[DFT-PBEsol] NiAl (Pm-3m, no. 221), Ge randomly substituted for Al, 6.1 per 100 lattice sites, or 12% of the Al sites: r.m.s. atomic displacement √⟨u²⟩ relative to the lattice sites = 0.03 Å, largest principal lattice strain in any cell vs. the perfect crystal at the same volume (±2 points) = 0.4 %
[DFT-PBEsol] Cu (Fm-3m, no. 225), Ga randomly substituted for Cu, 12.0 per 100 lattice sites: r.m.s. atomic displacement √⟨u²⟩ relative to the lattice sites = 0.05 Å, largest principal lattice strain in any cell vs. the perfect crystal at the same volume (±2 points) = 0.6 %
[DFT-PBEsol] CoSi (P213, no. 198), B randomly substituted for Si, 3.1 per 100 lattice sites, or 6% of the Si sites, begun with parallel moments: r.m.s. atomic displacement √⟨u²⟩ relative to the lattice sites = 0.05 Å, largest principal lattice strain in any cell vs. the perfect crystal at the same volume (±2 points) = 0.3 %
[DFT-PBEsol] Hf2Si (I4/mcm), randomly placed Hf vacancies, 6.2 per 100 lattice sites, or 9% of the Hf sites (remark: not fully relaxed): r.m.s. atomic displacement √⟨u²⟩ relative to the lattice sites = 0.12 Å, largest principal lattice strain in any cell vs. the perfect crystal at the same volume (±2 points) = 1.0 %
[DFT-PBEsol] IrAl (Pm-3m, no. 221), Mg randomly substituted for Al, 11.8 per 100 lattice sites, or 24% of the Al sites: r.m.s. atomic displacement √⟨u²⟩ relative to the lattice sites = 0.04 Å, largest principal lattice strain in any cell vs. the perfect crystal at the same volume (±2 points) = 0.2 %
[DFT-PBEsol] Ta (Im-3m, no. 229), Rh randomly substituted for Ta, 3.0 per 100 lattice sites: r.m.s. atomic displacement √⟨u²⟩ relative to the lattice sites = 0.03 Å, largest principal lattice strain in any cell vs. the perfect crystal at the same volume (±2 points) = 0.2 %
[DFT-PBEsol] CuAl2 (I4/mcm, no. 140), W randomly substituted for Al, 11.9 per 100 lattice sites, or 18% of the Al sites (remark: a cell changed shape, which a film might not allow): r.m.s. atomic displacement √⟨u²⟩ relative to the lattice sites = 0.20 Å, largest principal lattice strain in any cell vs. the perfect crystal at the same volume (±2 points) = 3.8 %
[DFT-PBEsol] TiSi2 (Fddd, no. 70), Mg randomly substituted for Ti, 2.9 per 100 lattice sites, or 9% of the Ti sites: r.m.s. atomic displacement √⟨u²⟩ relative to the lattice sites = 0.05 Å, largest principal lattice strain in any cell vs. the perfect crystal at the same volume (±2 points) = 0.3 %